DFT results

Formula & Method & Remark & Result \\
\hline
RbCl(100)/Pb3O4(100) junction & r²SCAN+rVV10 & - & work of separation W_sep 0.31 J/m^2; minimum atom–atom distance between film and substrate 2.97 Å; interface dipole -0.55 eV \\
a-Mg2Y2O5/Ge & DFT (r2SCAN) & a learned potential made the glass; this method failed its lab check & ρ (insulator) 4.183 g cm⁻³; optical dielectric constant of the insulator 3.437 \\